formula & space group & case & functional & remark & P 2p XPS chemical shift relative to the defect-free host [eV] \\
\hline
zinc-blende InP & F-43m & Cd on In's site next to P on In's site, charge +1, atom: P with 4 P at 2.21 to 2.25 Å, part of the defect & PBEsol ΔSCF on r²SCAN geometries & such values missed their lab check, which had only other elements; one k-point can split like atoms by about 0.3 eV & 3.12 \\